Calculated properties

Ga2O3 [C2/m]
functional: r2SCAN+rVV10
crystallographic density Dx: 5.93 g/cm3
energy relative to competing phases: 74 meV per atom
cohesive energy: 5.00 eV atom⁻¹
observed: Ga2O3 (α (corundum type), R-3c): density 6.4762 g/cm³ (297 K, X-ray density); Ga2O3 (β, monoclinic, C2/m): cohesive energy 4.9031 eV per atom (0 K)

BaLa3Sc2Mg2Ge4H3 [P4/nmm]
functional: DFT-r2SCAN
crystallographic density Dx: 5.12 g/cm3
cohesive energy: 3.96 eV atom⁻¹
DOS(EF): 0.159 per eV per atom

Ac2CoGe [R3m]
functional: r2SCAN+rVV10
crystallographic density Dx: 7.88 g/cm3
energy relative to competing phases: 177 meV per atom
cohesive energy: 4.52 eV atom⁻¹
DOS(EF): 0.69 per eV per atom

Ge3As2Te6 [P63mc]
functional: rev-vdW-DF2
crystallographic density Dx: 6.16 g/cm3
energy relative to competing phases: 28 meV per atom
observed: Ge3As2Te6 (trigonal, R-3m): density 6.29 g/cm³ (X-ray density)

Mg3ZnN [Pm-3m]
functional: DFT-r2SCAN
crystallographic density Dx: 3.30 g/cm3
energy relative to competing phases: 132 meV per atom
cohesive energy: 2.66 eV atom⁻¹
DOS(EF): 0.32 per eV per atom

Ti2VC3 [P63/mmc]
functional: DFT-r2SCAN
crystallographic density Dx: 5.22 g/cm3
energy relative to competing phases: 50 meV per atom
cohesive energy: 6.95 eV atom⁻¹
DOS(EF): 0.36 per eV per atom

Mn2Al5 [Cmcm]
functional: DFT-r2SCAN
crystallographic density Dx: 3.96 g/cm3
energy relative to competing phases: 38 meV per atom
cohesive energy: 3.70 eV atom⁻¹
DOS(EF): 0.38 per eV per atom

ordered Sn0.125Si0.875 [P-43m]
functional: DFT-r2SCAN
crystallographic density Dx: 3.02 g/cm3
energy relative to competing phases: 81 meV per atom
cohesive energy: 4.41 eV atom⁻¹